Computed values

crystal, space group, case, method, remark, result
FeTe (iron telluride), "Fm-3m, cubic", -, DFT-PBEsol, not the ground state, computed electronic band gap 0.00 eV
A15 GaV3, -, spins ferromagnetic, DFT-r2SCAN, doubtful, net magnetic moment μ 0.39 μB/atom